{"formula": "gas-phase dissociative electron attachment e⁻ + TiCp(OMe) → Ti(OMe) + Cp⁻", "xc": "r²SCAN-D4//ωB97X-D3(BJ)", "remark": "not checked against measurements; a ground state's spin is unsure", "thermodynamic energy threshold E_thr at 0 K [eV]": 2.77}